Task: estimate the DFT (r2SCAN) result for CsNbTeO6 in Imma.
Answer: density 5.40 g/cm³, energy above competing phases -74 meV/atom and cohesive energy 5.02 eV/atom